Simulation summary

free-standing (110) slab of tetragonal (P42/nmc) HfO₂ with 5 cation layers, indexed on a 3.6 × 3.6 × 5.2 Å cell, bare, held to its symmetry by r²SCAN on r²SCAN+rVV10 geometries (remark: not checked against measurements; keeps its phase only while its symmetry is held) → surface energy (mean of both faces) 2.1 J m⁻², ΔE_tot w.r.t. the bulk P21/c phase 825.5 meV per cation, unsigned vacuum potential jump ΔV_vac between opposite faces 0.00 eV
M-phase (P21/c) Hf₀.₅Zr₀.₅O₂ (010) film with 6 layers of metal ions and vacuum on both sides, Hf and Zr in alternate planes, bare by r²SCAN+rVV10 (remark: not checked against measurements) → surface energy (mean of both faces) 1.7 J m⁻², ΔE_tot w.r.t. the bulk P21/c phase 466.4 meV per cation, unsigned vacuum potential jump ΔV_vac between opposite faces 0.02 eV
nickel monosilicide (space group No. 62), (110) surface, outer planes as cut: Si/Ni2/Si/Si at depths of 0.0/0.5/1.0/1.4 Å, axes: 5.2 × 3.4 × 5.6 Å by rev-vdW-DF2 (remark: not checked against measurements) → surface energy 2.1 J m⁻²
Rh₂Si (space group No. 62), (101) surface, outer planes as cut: Rh/Rh/Si/Si at depths of 0.0/0.2/0.5/1.5 Å, axes: 5.5 × 3.9 × 7.4 Å by r²SCAN+rVV10//rev-vdW-DF2 (remark: not checked against measurements) → surface energy 2.8 J m⁻²
NiSi2 (space group Fm-3m), (221) surface, outer planes as cut: Si2/Ni/Si2/Ni at depths of 0.0/0.5/0.9/1.4 Å by RPBE//rev-vdW-DF2 (remark: not checked against measurements) → surface energy (at mid-range chemical potentials) 1.1 J m⁻²
free-standing GeO₂ in the rutile structure (P42/mnm, (110) slab, thickness = 4 cation layers), 2×1 cell, with 2 H2O taken up on each face per 36 Å² cell by r²SCAN+rVV10 (remark: this method missed its lab check) → surface energy (mean of both faces, relative to the crystal and free H2O at 0 K) 0.0 J m⁻², energy of adsorption on the initially bare film, per H₂O (negative when energetically favoured) -1.641 eV
freestanding Al₂O₃ thin film with (-201) surfaces and 8 cation layers derived from the bulk θ structure (C2/m), indexed on a 11.8 × 2.9 × 5.6 Å cell, bare by r²SCAN on r²SCAN+rVV10 geometries (remark: not checked against measurements) → surface energy (mean of both faces) 1.4 J m⁻², energy relative to the bulk α (corundum, R-3c) phase 283.5 meV per cation, energy of the crystal that it was cut from relative to the bulk α (corundum, R-3c) phase 54.6 meV per cation, unsigned vacuum potential jump ΔV_vac between opposite faces 0.00 eV
cobalt monosilicide (space group No. 198), (301) surface, outer planes as cut: Co/Si/Si/Si2 at depths of 0.0/0.3/0.4/0.6 Å by RPBE//rev-vdW-DF2 (remark: not checked against measurements) → surface energy (at mid-range chemical potentials) 2.1 J m⁻²